DFT results

The reaction H(g) + Cl* → HCl(g) (abstraction by a radical) at a surface Si atom on Cl-terminated Si₀.₅Ge₀.₅(001)-(2×1), pseudomorphically strained to Si (−2.0%) (surface supercell of 2.36 nm²) was studied in transition-state theory on HSE06-D3(BJ)//r²SCAN+rVV10 with a ωB97M-V cluster correction (remark: r2SCAN+rVV10 missed its lab check on barriers; one random arrangement of the alloy), where its log10 of the reaction rate per free site in s⁻¹ from the gas at 1 Torr and 400 °C equals 1.9, its log10 of the reaction rate per free site in s⁻¹ from the gas at 1 Torr and 600 °C equals 2.9, its log10 of the reaction rate per free site in s⁻¹ from the gas at 1 Torr and 800 °C equals 3.5 and its log10 of the reaction rate per free site in s⁻¹ from the gas at 1 Torr and 1000 °C equals 3.9.

The band of the C-H stretch of CH3 bonded to N (mixed with the antisymmetric C-H stretch of CH3 bonded to C; the higher in wavenumber of 2 such; 2 modes per cell) at the reacting site after the step N-H* + Hf(NEtMe)4 → N-Hf(NEtMe)3* + HNEtMe on α-cristobalite SiO₂(101) surface with 4.9 NH₂/nm² (simulation cell of 1.6 nm²) was studied in PBEsol (remark: not checked against measurements; one of several forms of this termination; the product may have lower forms; rough, from few k-points), where its infrared intensity per cell, sum of the two in-plane polarizations equals 14 km/mol.

single Mo atom on freestanding graphene with a V3 defect was studied in RPBE on r²SCAN+rVV10 geometries (remark: the same calculation in r2SCAN+rVV10 missed its lab check), where its E_ads at the most favorable site, referenced to the isolated atom, positive for binding equals 6.83 eV and its ΔE at the most stable site, relative to an adatom on the defect-free sheet equals -7.00 eV.

wurtzite Ga₀.₇₅Sc₀.₂₅N doped with 4.17% Gd on the cation sites (fully relaxed, one Ga₃₄Sc₁₂Gd₂N₄₈ SQS, uniform switching through the layered hexagonal (P6_3/mmc) structure) was studied in r²SCAN+rVV10 (remark: this method missed its lab check; real films switch at far lower fields), where its forward intrinsic coercive field (maximum-slope estimate from the switching path) equals 23.9 MV/cm and its Ec (intrinsic, max. path slope, backward) equals 23.7 MV/cm.

gaseous SnEt2⁺ (doublet, cation of: diethyltin) was studied in ωB97X-D3(BJ), where its Hirshfeld charge q(Sn) equals 0.77 e, its Hirshfeld charge on each ethyl group equals 0.12 e, its spin population (Hirshfeld) of the tin atom equals 0.60 and its Hirshfeld spin population on each ethyl ligand equals 0.2.

Within optB88-vdW//rev-vdW-DF2, O₂* → 2 O* on the Si-terminated (110) surface of Mo₃Si (remark: the same calculation in rev-vdW-DF2 missed its lab check; it probably has a faster way to split) is found to have a forward activation barrier from the adsorbed reactant of 0.01 eV and a transition-state energy relative to the gas-phase reactant of -2.58 eV.

An ordered monolayer of the sulfonic acid C12H26O3S (R-SO3H → RSO3* + ½ H2, R = dodecyl) on pristine Mo(110) (coverage 4.09 molecules nm⁻², 2 per surface cell) was studied in r²SCAN+rVV10 on rev-vdW-DF2 geometries (remark: not checked against measurements), where its monolayer formation energy per molecule from the uncoated substrate and the vapor (negative values favorable) equals -3.66 eV and its WF of the uncoated surface equals 4.77 eV.

Within r²SCAN+rVV10//rev-vdW-DF2, Ni(CH3CH(CH3)NC(CH3)NC(CH3)CH3) adsorbed on Ni-terminated δ-Ni2Si(100) (axes b < a < c) (remark: the same calculation in rev-vdW-DF2 missed its lab check) is found to have a ΔEf [Ni(s), CH₄(g), NH₃(g), H₂(g) reference] of 6.13 eV.

Within TASK on r²SCAN geometries, the inclusion of four hexagonally stacked layers on (111) in ZnS (space group F-43m) (both faces together, repeated every 50 Å) (remark: not checked against measurements; a shift away from the gap comes only from the repetition) is found to have a calculated band-gap shrinkage of -0.010 eV, a VBM shift relative to the perfect crystal of 0.010 eV and a CBM shift relative to the perfect crystal of 0.021 eV.

Within HSE06 on r²SCAN geometries, an In atom (neighbours O at 2.06, 2.08, 2.11, 2.11 and 2.25 Å; nearest metal In at 3.20 Å; 5.09 Å from the defect) at an O vacancy (charge +1; the missing O was bonded to 3 In and 1 Ga; nearest metals Ga at 1.9 Å, In at 2.3 Å, In at 2.5 Å, In at 2.8 Å and In at 3.5 Å) in a-InGaZnO (In:Ga:Zn = 10:1:1) (remark: not checked against measurements; a learned potential made the glass; this method's Ga and In couplings were 30 to 70% too small in two measured radicals; the isotropic part lacks core polarization; this form is never the stable one in HSE06) is found to have an isotropic ¹¹⁵In HFCC of 117 MHz, a principal ¹¹⁵In hyperfine coupling constant of least magnitude of 114 MHz, a second-strongest principal hyperfine coupling to the indium-115 nucleus of 114 MHz and a principal value of A(¹¹⁵In) with the largest magnitude of 124 MHz.

Within PBEsol on r²SCAN geometries, slip by [010] on (001) in PtSi (space group Pnma) (between atomic planes 0.98 Å apart, axes b < a < c) (remark: not checked against measurements) is found to have an unstable stacking fault energy γ_usf with relaxation only normal to the slip plane of 1603 mJ/m².

Within ωB97M-V//ωB97X-D3(BJ), gaseous GeHI2 (name: diiodogermyl radical) is found to have a weight of I-centered 5p orbitals in the relaxed anion's excess-electron orbital of 41 %, a weight of Ge-centered 4p orbitals in the relaxed anion's excess-electron orbital of 31 %, a weight of Ge-centered 4s orbitals in the relaxed anion's excess-electron orbital of 18 %, a weight of H-centered 1s orbitals in the relaxed anion's excess-electron orbital of 8 % and a root-mean-square orbital radius r_rms of the excess electron (relaxed anion) of 2.3 angstrom.